{"compound": "gaseous Mo(dmae)2⁺", "system": "quartet, cation of: bis(2-dimethylaminoethoxo)molybdenum", "method": "B2GP-PLYP-D3(BJ)//ωB97X-D3(BJ)", "remark": "the doublet is spin-contaminated, so the true gap may differ much", "Eel(doublet) − Eel(quartet) [eV]": 0.58}
{"compound": "gaseous W(PF3)2⁺", "system": "quartet, cation of: bis(trifluorophosphine)tungsten", "method": "ωB97M-V//ωB97X-D3(BJ)", "remark": "the doublet is spin-contaminated, so the true gap may differ much; a ground state's spin is unsure", "Eel(doublet) − Eel(quartet) [eV]": 0.57}
{"compound": "gaseous RuCl2(CO)⁺", "system": "quartet, cation of: carbonyldichlororuthenium", "method": "ωB97M-V//ωB97X-D3(BJ)", "remark": "a ground state's spin is unsure", "Eel(doublet) − Eel(quartet) [eV]": 0.11}
{"compound": "gaseous Co(acac)⁻", "system": "quartet, anion of: (acetylacetonato)cobalt", "method": "PBE0-D3(BJ)//ωB97X-D3(BJ)", "remark": "the doublet is spin-contaminated, so the true gap may differ much", "Eel(doublet) − Eel(quartet) [eV]": 0.29}
{"compound": "gaseous V(O)H⁻", "system": "quartet, anion of: hydridooxovanadium", "method": "B2GP-PLYP-D3(BJ)//ωB97X-D3(BJ)", "remark": "the doublet is spin-contaminated, so the true gap may differ much", "Eel(doublet) − Eel(quartet) [eV]": 0.30}
{"compound": "gaseous NiOCl", "system": "name: chlorooxonickel", "method": "PBE0-D3(BJ)//ωB97X-D3(BJ)", "remark": "the doublet is spin-contaminated, so the true gap may differ much", "Eel(doublet) − Eel(quartet) [eV]": 0.32}
{"compound": "gaseous Mo(Me-amd)2⁺", "system": "quartet, cation of: bis(N,N'-dimethylacetamidinato)molybdenum", "method": "PBE0-D3(BJ)//ωB97X-D3(BJ)", "remark": "the doublet is spin-contaminated, so the true gap may differ much", "Eel(doublet) − Eel(quartet) [eV]": 0.36}
{"compound": "gaseous WH4⁻", "system": "quartet, anion of: tungsten tetrahydride", "method": "B2GP-PLYP-D3(BJ)//ωB97X-D3(BJ)", "remark": "the doublet is spin-contaminated, so the true gap may differ much", "Eel(doublet) − Eel(quartet) [eV]": 0.32}